Simulation summary

Within HSE06 on r²SCAN geometries, an O atom (neighbours Ga at 1.84 Å (which has 5 O), In at 2.09 Å (4 O), In at 2.17 Å (5 O); 2.44 Å from the defect) at an O vacancy holding two H (charge 0; as two H on metals; the missing O was bonded to 2 In and 1 Ga; nearest metals Ga at 1.9 Å, In at 2.0 Å, In at 2.1 Å, In at 3.4 Å and In at 3.8 Å) in a-InGaO (In:Ga = 2:1) (remark: such values missed their lab check; a learned potential made the glass; the structure isn't a minimum in HSE06; includes a lasting rearrangement of the glass) is found to have a nuclear quadrupole coupling constant C_Q of ¹⁷O of 4.52 MHz and an EFG asymmetry parameter η of 0.28.
Within LAK on r²SCAN geometries, an O atom (bonded to 3 Ga; 3.90 Å from the defect) at interstitial H (charge -1; as a hydroxyl; nearest metals Zn at 2.4 Å, Ga at 2.4 Å, Zn at 2.4 Å, Zn at 2.6 Å and Ga at 3.2 Å) in a-GaZnO (Ga:Zn = 1:1) (remark: such values missed their lab check; a learned potential made the glass; metals trap two of the electrons; includes a lasting rearrangement of the glass) is found to have a nuclear quadrupole coupling constant C_Q of ¹⁷O of 4.86 MHz.
An O atom (neighbours Ga at 1.83 Å (which has 3 O), Ga at 1.87 Å (4 O), In at 2.22 Å (5 O); 2.12 Å from the defect) at an O vacancy holding one H (charge +1; as H on metal; the missing O was bonded to 1 In and 2 Ga; nearest metals Ga at 1.6 Å, Ga at 2.0 Å, In at 2.5 Å, Ga at 3.3 Å and Ga at 3.6 Å) in a-InGaO (In:Ga = 1:5) was studied in r2SCAN (remark: such values missed their lab check; a learned potential made the glass), where its nuclear quadrupole coupling constant C_Q of ¹⁷O equals 6.47 MHz and its EFG asymmetry parameter η equals 0.37.
Within HSE06 on r²SCAN geometries, an O atom (bonded to 2 Ga and 2 Zn; 2.57 Å from the defect) at an O vacancy (charge 0; the missing O was bonded to 2 Ga and 1 Zn; nearest metals Zn at 1.3 Å, Ga at 1.6 Å, Ga at 2.8 Å, Ga at 3.2 Å and Ga at 3.5 Å) in a-GaZnO (Ga:Zn = 2:1) (remark: such values missed their lab check; a learned potential made the glass; includes a lasting rearrangement of the glass) is found to have a nuclear quadrupole coupling constant C_Q of ¹⁷O of 2.43 MHz.
An O atom (bonded to 1 Ga and 2 Zn; to 1 Ga and 3 Zn without the defect; 3.21 Å from the defect) at an O vacancy (charge +2; the missing O was bonded to 3 Ga; nearest metals Ga at 2.2 Å, Ga at 2.3 Å, Ga at 2.4 Å, Ga at 2.9 Å and Ga at 3.3 Å) in a-GaZnO (Ga:Zn = 5:1) was studied in HSE06 on r²SCAN geometries (remark: such values missed their lab check; a learned potential made the glass), where its nuclear quadrupole coupling constant C_Q of ¹⁷O equals -4.24 MHz.
An O atom (bonded to 2 Ga and 1 Zn; 3.83 Å from the defect) at an O vacancy (charge +2; the missing O was bonded to 4 Zn; nearest metals Zn at 2.2 Å, Zn at 2.6 Å, Zn at 2.8 Å, Ga at 3.1 Å and Zn at 3.3 Å) in a-GaZnO (Ga:Zn = 1:2) was studied in LAK on r²SCAN geometries (remark: such values missed their lab check; a learned potential made the glass; includes a lasting rearrangement of the glass), where its nuclear quadrupole coupling constant C_Q of ¹⁷O equals 4.48 MHz.
Within r2SCAN, an O atom (bonded to 2 In and 1 Ga; 3.32 Å from the defect) at an O vacancy with one H 3.6 Å away (charge -1; as H on metal; the missing O was bonded to 3 In and 1 Ga; the metals nearest to the vacant site are Ga at 1.3 Å, In at 1.7 Å, In at 2.6 Å, In at 2.6 Å and In at 3.7 Å) in a-InGaO (In:Ga = 3:1) (remark: such values missed their lab check; a learned potential made the glass; metals trap two of the electrons, and in HSE06 such forms are almost never as stable as charge +1) is found to have a nuclear quadrupole coupling constant C_Q of ¹⁷O of 4.57 MHz and an EFG asymmetry parameter η of 0.62.
Within r²SCAN with semicore states, an O atom (bonded to 1 In, 1 Ga and 1 Zn at 1.81 to 2.12 Å) in a-In–Ga–Zn–O with cation ratio In:Ga:Zn = 1:4:1 (defect-free, quenched sample 7) (remark: such values missed their lab check; a learned potential made the glass) is found to have a nuclear quadrupole coupling constant C_Q of ¹⁷O of 4.73 MHz.
An O atom (neighbours Zn at 1.88 Å (which has 3 O), In at 2.06 Å (4 O), In at 2.12 Å (5 O); 2.43 Å from the defect) at an O vacancy (charge +2; the missing O was bonded to 3 In and 1 Ga; nearest metals In at 2.4 Å, In at 2.5 Å, Ga at 2.6 Å, In at 2.8 Å and Zn at 3.4 Å) in amorphous In-Ga-Zn oxide (In:Ga:Zn = 5:1:6) was studied in r2SCAN (remark: such values missed their lab check; a learned potential made the glass), where its nuclear quadrupole coupling constant C_Q of ¹⁷O equals 4.41 MHz and its EFG asymmetry parameter η equals 0.06.
An O atom (neighbours Ga at 1.88 Å (which has 4 O), Ga at 1.91 Å (4 O), Ga at 2.20 Å (5 O), Ga at 2.20 Å (6 O); 3.96 Å from the defect) at an O vacancy holding one H (charge +1; as H on metal; the missing O was bonded to 3 Ga; nearest metals Ga at 1.8 Å, Ga at 2.1 Å, Ga at 2.4 Å, Ga at 3.2 Å and Ga at 3.5 Å) in amorphous Ga2O3 (a-Ga2O3) was studied in r2SCAN (remark: such values missed their lab check; a learned potential made the glass), where its nuclear quadrupole coupling constant C_Q of ¹⁷O equals -4.80 MHz and its EFG asymmetry parameter η equals 0.34.
Within HSE06 on r²SCAN geometries, an O atom (bonded to 1 In, 1 Ga and 2 Zn; 2.95 Å from the defect) at an O vacancy holding two H (charge 0; as two H on metals; the missing O was bonded to 1 In, 1 Ga and 2 Zn; nearest metals Ga at 1.8 Å, Zn at 2.1 Å, In at 2.4 Å, Zn at 2.6 Å and Ga at 3.3 Å) in a-In–Ga–Zn–O with cation ratio In:Ga:Zn = 1:1:4 (remark: such values missed their lab check; a learned potential made the glass) is found to have a nuclear quadrupole coupling constant C_Q of ¹⁷O of -2.65 MHz.
Within HSE06 on r²SCAN geometries, an O atom (bonded to 3 In and 1 Zn; 2.75 Å from the defect) at an O vacancy with one H 3.8 Å away (charge -1; as H on metal; the missing O was bonded to 3 In and 1 Zn; the metals nearest to the vacant site are Zn at 1.8 Å, In at 1.8 Å, In at 2.2 Å, Zn at 2.9 Å and In at 3.2 Å) in amorphous In-Zn oxide (In:Zn = 2:1) (remark: such values missed their lab check; a learned potential made the glass; it may ionize in a larger cell; metals trap two of the electrons, and in HSE06 such forms are almost never as stable as charge +1) is found to have a nuclear quadrupole coupling constant C_Q of ¹⁷O of -1.92 MHz.
Within LAK on r²SCAN geometries, an O atom (bonded to 2 In and 1 Zn; to 3 In and 1 Zn without the defect; 3.99 Å from the defect) at an O vacancy (charge +2; the missing O was bonded to 3 In and 1 Zn; nearest metals Zn at 1.8 Å, In at 2.5 Å, In at 2.7 Å, In at 2.7 Å and Zn at 3.0 Å) in a-InZnO (In:Zn = 1:1) (remark: such values missed their lab check; a learned potential made the glass; includes a lasting rearrangement of the glass) is found to have a nuclear quadrupole coupling constant C_Q of ¹⁷O of 4.80 MHz.
Within HSE06 on r²SCAN geometries, an O atom (of a hydroxyl; neighbours Ga at 1.92 Å (which has 5 O), In at 2.10 Å (5 O); H at 0.971 Å; 0.97 Å from the defect) at interstitial H (charge +1; as a hydroxyl; nearest metals Ga at 2.4 Å, In at 2.6 Å, Ga at 3.1 Å, Ga at 3.2 Å and In at 3.2 Å) in a-InGaO (In:Ga = 1:2) (remark: such values missed their lab check; a learned potential made the glass; includes a lasting rearrangement of the glass) is found to have a nuclear quadrupole coupling constant C_Q of ¹⁷O of 8.05 MHz and an EFG asymmetry parameter η of 0.48.
Within r2SCAN, an O atom (bonded to 2 In and 2 Zn; 3.31 Å from the defect) at an O vacancy (charge 0; the missing O was bonded to 1 In and 2 Ga; nearest metals Ga at 1.5 Å, In at 1.9 Å, Ga at 2.2 Å, Ga at 3.4 Å and Ga at 3.5 Å) in a-In–Ga–Zn–O with cation ratio In:Ga:Zn = 3:2:1 (remark: such values missed their lab check; a learned potential made the glass) is found to have a nuclear quadrupole coupling constant C_Q of ¹⁷O of -2.64 MHz and an EFG asymmetry parameter η of 0.48.
An O atom (bonded to 1 In, 1 Ga and 2 Zn; 2.93 Å from the defect) at an O vacancy with one H 2.5 Å away (charge -1; as H on metal; the missing O was bonded to 2 Ga and 1 Zn; the metals nearest to the vacant site are Ga at 1.4 Å, Zn at 1.6 Å, Ga at 2.9 Å, Ga at 3.4 Å and Zn at 3.4 Å) in amorphous In-Ga-Zn oxide (In:Ga:Zn = 2:3:1) was studied in LAK on r²SCAN geometries (remark: such values missed their lab check; a learned potential made the glass; metals trap two of the electrons, and in HSE06 such forms are almost never as stable as charge +1), where its nuclear quadrupole coupling constant C_Q of ¹⁷O equals 1.79 MHz.
Within r2SCAN, an O atom (bonded to 4 Zn; 3.61 Å from the defect) at an O vacancy holding one H (charge +1; as H on metal; the missing O was bonded to 1 In, 1 Ga and 2 Zn; nearest metals Ga at 1.8 Å, Zn at 2.2 Å, In at 2.5 Å, Zn at 2.9 Å and Ga at 3.2 Å) in a-In–Ga–Zn–O with cation ratio In:Ga:Zn = 1:1:2 (remark: such values missed their lab check; a learned potential made the glass) is found to have a nuclear quadrupole coupling constant C_Q of ¹⁷O of 3.12 MHz and an EFG asymmetry parameter η of 0.81.
Within LAK on r²SCAN geometries, an O atom (bonded to 2 In and 2 Zn at 2.04 to 2.22 Å) in a-In–Ga–Zn–O with cation ratio In:Ga:Zn = 1:2:1 (defect-free, quenched sample 6) (remark: such values missed their lab check; a learned potential made the glass; the sign means little, as η is near 1) is found to have a nuclear quadrupole coupling constant C_Q of ¹⁷O of 1.84 MHz.
An O atom (neighbours Zn at 1.88 Å (which has 4 O), In at 2.10 Å (5 O), In at 2.14 Å (6 O); 2.38 Å from the defect) at an O vacancy with one H 3.4 Å away (charge -1; as H on metal; the missing O was bonded to 2 In, 1 Ga and 1 Zn; the metals nearest to the vacant site are In at 1.9 Å, In at 1.9 Å, In at 2.5 Å, Zn at 2.5 Å and Ga at 3.3 Å) in a-In–Ga–Zn–O with cation ratio In:Ga:Zn = 3:1:1 was studied in LAK on r²SCAN geometries (remark: such values missed their lab check; a learned potential made the glass; metals trap two of the electrons, and in HSE06 such forms are almost never as stable as charge +1), where its nuclear quadrupole coupling constant C_Q of ¹⁷O equals 5.24 MHz and its EFG asymmetry parameter η equals 0.40.
An O atom (bonded to 1 In, 1 Ga and 2 Zn; 3.93 Å from the defect) at interstitial H (charge -1; as a hydroxyl; nearest metals Ga at 2.4 Å, Ga at 2.5 Å, In at 2.6 Å, In at 2.7 Å and Zn at 3.2 Å) in amorphous In-Ga-Zn oxide (In:Ga:Zn = 3:1:2) was studied in r2SCAN (remark: such values missed their lab check; a learned potential made the glass; it may ionize in a larger cell; metals trap two of the electrons, and in HSE06 such forms are almost never as stable as charge +1), where its nuclear quadrupole coupling constant C_Q of ¹⁷O equals -4.50 MHz and its EFG asymmetry parameter η equals 0.33.
An O atom (neighbours Ga at 1.99 Å (which has 5 O), In at 2.15 Å (5 O), In at 2.18 Å (6 O), In at 2.45 Å (5 O); 2.8 Å from the defect) at an O vacancy (charge +2; the missing O was bonded to 3 In; nearest metals In at 2.7 Å, In at 2.7 Å, Ga at 2.8 Å, In at 2.9 Å and In at 3.2 Å) in a-InGaO (In:Ga = 1:1) was studied in HSE06 on r²SCAN geometries (remark: such values missed their lab check; a learned potential made the glass), where its nuclear quadrupole coupling constant C_Q of ¹⁷O equals 4.20 MHz and its EFG asymmetry parameter η equals 0.52.
Within LAK on r²SCAN geometries, an O atom (bonded to 3 In at 2.04 to 2.12 Å) in amorphous In2O3 (defect-free, quenched sample 7) (remark: such values missed their lab check; a learned potential made the glass) is found to have a nuclear quadrupole coupling constant C_Q of ¹⁷O of 5.04 MHz.
An O atom (bonded to 3 In and 1 Zn; 2.58 Å from the defect) at an O vacancy holding one H (charge -1; as H on metal; the missing O was bonded to 1 In, 1 Ga and 2 Zn; nearest metals Zn at 1.6 Å, Ga at 1.7 Å, Zn at 2.0 Å, In at 2.6 Å and Zn at 3.2 Å) in a-In–Ga–Zn–O with cation ratio In:Ga:Zn = 4:2:3 was studied in LAK on r²SCAN geometries (remark: such values missed their lab check; a learned potential made the glass; it may ionize in a larger cell; metals trap two of the electrons, and in HSE06 such forms are almost never as stable as charge +1), where its nuclear quadrupole coupling constant C_Q of ¹⁷O equals -2.42 MHz.
Within r2SCAN, an O atom (bonded to 1 In, 1 Ga and 1 Zn; 3.55 Å from the defect) at an O vacancy holding one H (charge -1; as H on metal; the missing O was bonded to 2 In and 2 Zn; nearest metals Zn at 1.8 Å, Zn at 2.0 Å, In at 2.1 Å, In at 2.6 Å and Zn at 3.8 Å) in amorphous InGaZnO4 (a-InGaZnO4) (remark: such values missed their lab check; a learned potential made the glass; it may ionize in a larger cell; metals trap two of the electrons, and in HSE06 such forms are almost never as stable as charge +1; the sign means little, as η is near 1) is found to have a nuclear quadrupole coupling constant C_Q of ¹⁷O of -4.31 MHz and an EFG asymmetry parameter η of 0.98.
Within LAK on r²SCAN geometries, an O atom (bonded to 4 Zn at 1.93 to 2.04 Å) in amorphous Ga-Zn oxide (Ga:Zn = 1:5) (defect-free, quenched sample 7) (remark: such values missed their lab check; a learned potential made the glass) is found to have a nuclear quadrupole coupling constant C_Q of ¹⁷O of 2.28 MHz.
Within r2SCAN, an O atom (neighbours Zn at 1.91 Å (which has 4 O), In at 2.11 Å (5 O), In at 2.14 Å (5 O); 2.6 Å from the defect) at an O vacancy holding two H (charge 0; as two H on metals; the missing O was bonded to 4 Zn; nearest metals Zn at 1.7 Å, Zn at 2.0 Å, Zn at 2.1 Å, Zn at 2.6 Å and In at 3.1 Å) in a-InZnO (In:Zn = 1:5) (remark: such values missed their lab check; a learned potential made the glass) is found to have a nuclear quadrupole coupling constant C_Q of ¹⁷O of 3.57 MHz and an EFG asymmetry parameter η of 0.49.
Within LAK on r²SCAN geometries, an O atom (bonded to 1 In and 3 Zn; 2.79 Å from the defect) at interstitial H (charge +1; as a hydroxyl; nearest metals Zn at 2.4 Å, Zn at 2.4 Å, Zn at 2.6 Å, Zn at 2.6 Å and In at 2.6 Å) in a-InZnO (In:Zn = 1:3) (remark: such values missed their lab check; a learned potential made the glass) is found to have a nuclear quadrupole coupling constant C_Q of ¹⁷O of -1.52 MHz.
An O atom (bonded to 2 In and 1 Zn; to 2 In, 1 Ga and 1 Zn without the defect; 3.52 Å from the defect) at interstitial H (charge +1; as a hydroxyl; nearest metals In at 2.6 Å, In at 2.7 Å, Ga at 2.7 Å, In at 2.8 Å and In at 3.0 Å) in a-In–Ga–Zn–O with cation ratio In:Ga:Zn = 2:1:2 was studied in r2SCAN (remark: such values missed their lab check; a learned potential made the glass), where its nuclear quadrupole coupling constant C_Q of ¹⁷O equals 3.70 MHz and its EFG asymmetry parameter η equals 0.79.
An O atom (bonded to 1 Ga and 2 Zn; 2.31 Å from the defect) at an O vacancy with one H 2.6 Å away (charge -1; as H on metal; the missing O was bonded to 1 Ga and 3 Zn; the metals nearest to the vacant site are Ga at 1.5 Å, Zn at 1.7 Å, Zn at 1.8 Å, Zn at 3.0 Å and Ga at 3.3 Å) in a-In–Ga–Zn–O with cation ratio In:Ga:Zn = 1:3:2 was studied in LAK on r²SCAN geometries (remark: such values missed their lab check; a learned potential made the glass; metals trap two of the electrons, and in HSE06 such forms are almost never as stable as charge +1), where its nuclear quadrupole coupling constant C_Q of ¹⁷O equals 4.25 MHz.
An O atom (bonded to 2 In and 2 Zn; 2.91 Å from the defect) at interstitial H (charge -1; as a hydroxyl; nearest metals Zn at 2.2 Å, Zn at 2.2 Å, Zn at 2.6 Å, In at 2.7 Å and In at 2.9 Å) in amorphous In-Zn oxide (In:Zn = 1:2) was studied in HSE06 on r²SCAN geometries (remark: such values missed their lab check; a learned potential made the glass; it may ionize in a larger cell; metals trap two of the electrons, and in HSE06 such forms are almost never as stable as charge +1), where its nuclear quadrupole coupling constant C_Q of ¹⁷O equals -1.87 MHz.
Within HSE06 on r²SCAN geometries, an O atom (bonded to 4 In; 2.92 Å from the defect) at an O vacancy (charge +2; the missing O was bonded to 3 In; nearest metals In at 2.5 Å, In at 2.6 Å, In at 2.6 Å, In at 3.4 Å and In at 3.4 Å) in a-InZnO (In:Zn = 5:1) (remark: such values missed their lab check; a learned potential made the glass; the sign means little, as η is near 1) is found to have a nuclear quadrupole coupling constant C_Q of ¹⁷O of 3.90 MHz.